Simulation summary

Calculations on In$_5$S$_8$ in F$\bar{4}$3m, cubic with r2SCAN meta-GGA yield a real part ε$_1$ of the complex permittivity for 633 nm light of 6.3 and an Im(ε) at 633 nm of 0.47.